DFT results

r2SCAN + spin-orbit coupling gives La2Fe2B2C (C2/m) a magnetic anisotropy constant of 0.026 MJ/m³ and a magnetic anisotropy energy of 0.0088 meV per magnetic atom.